First-principles data

Task: estimate the RPBE result for a Si• dangling bond, back-bonded to C, C and O, near the SiO2/3C-SiC(001) interface (0.8 Å into the 3C-SiC from interface 1, total charge 0, reaction: Si• + H2 → Si-H + H) (remark: one path at one site in one model; no saddle lies above both ends; the same calculation in HSE06 missed its lab check).
Answer: apparent reaction barrier measured from the isolated neutral dangling bond and gaseous H2 1.88 eV